Crystal	Space group	Functional	Result
orthorhombic Lu(OH)2Cl	Pnma, #62	r2SCAN+rVV10	mean Bader atomic volume of lutetium 11.9 Å^3; mean Bader atomic volume of oxygen 12.8 Å^3; mean Bader atomic volume of hydrogen 2.1 Å^3; mean Bader atomic volume of chlorine 25.7 Å^3
monoclinic Hf2Zr4Ti	C2/m, #12	r2SCAN	magnitude of e²qQ/h at the Ti site 5.57 MHz; highest-frequency Ti NQR line 1.18 MHz
Ac2Ta2O7Cl2	C2/m	r2SCAN	Vzz(Ac) -7.30 ×10²¹ V/m²; Ac-site field-gradient asymmetry parameter 0.94; Vzz(Ta) 20.3 ×10²¹ V/m²; Ta-site field-gradient asymmetry parameter 0.69; magnitude of e²qQ/h at the Ta site 1553 MHz; highest-frequency Ta NQR line 316 MHz
SrLaMg2Rh	P4/mmm	r2SCAN	product of resistivity and electron mean free path along the least favourable axis 24.5 ×10⁻¹⁶ Ω m²
hexagonal MnPtSi	P-6m2, #187	r2SCAN	average interband ε₂ between 800 and 2500 nm 16
tetragonal Cs2OsCl4F2	I4/mmm, #139	r2SCAN+rVV10	density of states effective mass for electrons 22 m0; effective density of states for electrons at T = 300 K 2.6e+21 cm⁻³; ΔE to next CB (same spin) 0.00 eV; hole effective mass 2.5 m0; density of states effective mass of holes 3.5 m0; valence band effective density of states Nv at 300 K 1.6e+20 cm⁻³
tetragonal CrMnFeGa	I-4m2, #119	r2SCAN	ε2^inter(3 eV) 15; ε2^inter(5 eV) 8.4
monoclinic InMo2O7F	P2/c, #13	r2SCAN	K/G 2.35; P-wave velocity VP 5.83 km/s; shear wave velocity 3.04 km/s; mean sound velocity vm 3.40 km/s; Debye temperature 425 K; minimal lattice thermal conductivity (k_min) 1.2 W/m-K